Simulation summary

With r2SCAN, we obtain for SrSc<sub>4</sub>Pt<sub>5</sub> (P4/mmm) (remark: metallic, and in good metals electrons carry most of the heat) a bulk over shear modulus of 2.71, a longitudinal sound speed of 4.06 km/s, a transverse sound speed of 2.02 km/s, a mean sound speed of 2.26 km/s, a Debye temperature of 253 K and a minimum lattice thermal conductivity of 0.63 W/(m K).
With r2SCAN, we obtain for Zr2Ti2Zn (C2/c) (remark: metallic, and in good metals electrons carry most of the heat) a bulk over shear modulus of 2.76, a longitudinal sound speed of 4.85 km/s, a transverse sound speed of 2.40 km/s, a mean sound speed of 2.69 km/s, a Debye temperature of 301 K and a minimum lattice thermal conductivity of 0.76 W/(m K).
Calculations on Ti<sub>3</sub>NbC<sub>2</sub>As<sub>2</sub> (P3m1) with r2SCAN (remark: metallic, and in good metals electrons carry most of the heat) yield a bulk over shear modulus of 1.91, a longitudinal sound speed of 7.14 km/s, a transverse sound speed of 3.96 km/s, a mean sound speed of 4.41 km/s, a Debye temperature of 552 K and a minimum lattice thermal conductivity of 1.5 W/(m K).
With r2SCAN, we obtain for TiRuIrAl (F-43m) a bulk over shear modulus of 1.65, a longitudinal sound speed of 6.36 km/s, a transverse sound speed of 3.68 km/s, a mean sound speed of 4.09 km/s, a Debye temperature of 506 K and a minimum lattice thermal conductivity of 1.3 W/(m K).
Calculations on Mg<sub>2</sub>AuAl<sub>3</sub> (P6<sub>3</sub>/mmc) with r2SCAN (remark: metallic, and in good metals electrons carry most of the heat) yield a bulk over shear modulus of 1.94, a longitudinal sound speed of 5.36 km/s, a transverse sound speed of 2.96 km/s, a mean sound speed of 3.30 km/s, a Debye temperature of 377 K and a minimum lattice thermal conductivity of 0.92 W/(m K).
Calculations on Cu2PtGa (P4/mmm) with r2SCAN (remark: metallic, and in good metals electrons carry most of the heat) yield a bulk over shear modulus of 3.54, a longitudinal sound speed of 4.46 km/s, a transverse sound speed of 2.02 km/s, a mean sound speed of 2.28 km/s, a Debye temperature of 288 K and a minimum lattice thermal conductivity of 0.85 W/(m K).
With r2SCAN, we obtain for VCoIr (P63/mmc) (remark: metallic, and in good metals electrons carry most of the heat) a bulk over shear modulus of 1.81, a longitudinal sound speed of 5.85 km/s, a transverse sound speed of 3.30 km/s, a mean sound speed of 3.67 km/s, a Debye temperature of 471 K and a minimum lattice thermal conductivity of 1.3 W/(m K).
With r2SCAN, we obtain for Ni5Zn2As (I4/mmm) (remark: metallic, and in good metals electrons carry most of the heat) a bulk over shear modulus of 2.84, a longitudinal sound speed of 5.46 km/s, a transverse sound speed of 2.67 km/s, a mean sound speed of 3.00 km/s, a Debye temperature of 397 K and a minimum lattice thermal conductivity of 1.2 W/(m K).